According to r²SCAN+rVV10, tetragonal GeO in No. 87 has a distance to the next valence band of 1.05 eV.
According to r²SCAN, orthorhombic TlSCN in No. 57 has a distance to the next valence band of 0.64 eV.
At the r²SCAN level, rhombohedral Tm4Ba3O9 in No. 155 shows a distance to the next valence band of 0.05 eV.
According to r²SCAN+rVV10, monoclinic Y2LaCs3Se6 in No. 12 has a distance to the next valence band of 0.00 eV.
At the r²SCAN+rVV10 level, monoclinic C15H14ClN in No. 9 shows a distance to the next valence band of 0.00 eV.
At the r²SCAN level, Li4Ge3SiO10 in P1 shows a distance to the next valence band of 0.01 eV.
At the r²SCAN level, monoclinic ZnLi4Cl6 in No. 9 shows a distance to the next valence band of 0.00 eV.
At the r²SCAN+rVV10 level, K4GeBr6 in P4/mnc shows a distance to the next valence band of 0.00 eV.
According to r²SCAN, tetragonal Mg3P2 in No. 137 has a distance to the next valence band of 0.00 eV.
According to r²SCAN, Nb2O2(SO4)3 in Pna21 has a distance to the next valence band of 0.00 eV.
According to r²SCAN+rVV10, orthorhombic C3H7NO7Zn in No. 19 has a distance to the next valence band of 0.00 eV.
At the r²SCAN+rVV10 level, C6H9N2O5P in Cc shows a distance to the next valence band of 0.00 eV.
According to r²SCAN+rVV10, monoclinic Y4Te2SeS4 in No. 12 has a distance to the next valence band of 0.23 eV.
According to r²SCAN+rVV10, triclinic C20H16N2O8 in No. 2 has a distance to the next valence band of 0.25 eV.
According to r²SCAN, monoclinic InTa3P6O24 in No. 7 has a distance to the next valence band of 0.00 eV.
According to r²SCAN+rVV10, orthorhombic InBiAg2S4 in No. 31 has a distance to the next valence band of 0.06 eV.
At the r²SCAN level, Li3B5O8(OH)2 in P41212 shows a distance to the next valence band of 0.00 eV.
According to r²SCAN, SrGeF6 in R-3m has a distance to the next valence band of 0.53 eV.
At the r²SCAN+rVV10 level, C6H4N2S3 in Cc shows a distance to the next valence band of 0.00 eV.
At the r²SCAN level, monoclinic VAgOF4 in No. 14 shows a distance to the next valence band of 0.00 eV.
According to r²SCAN, Sr2Pd3O8 in R-3m has a distance to the next valence band of 0.52 eV.
At the r²SCAN+rVV10 level, triclinic C12H5Cl2N5O7 in No. 2 shows a distance to the next valence band of 0.06 eV.
According to r²SCAN+rVV10, trigonal ordered Ba0.5Sr0.5AgAs in No. 164 has a distance to the next valence band of 0.00 eV.
According to r²SCAN+rVV10, monoclinic USr2Tl2S6 in No. 12 has a distance to the next valence band of 0.11 eV.